Computed values

1. (42-1) tetragonal Na2HgSnTe4 surface (space group I-4): r²SCAN+rVV10 (remark: perhaps lowered by a distortion) surface energy per unit area 0.33 J m⁻²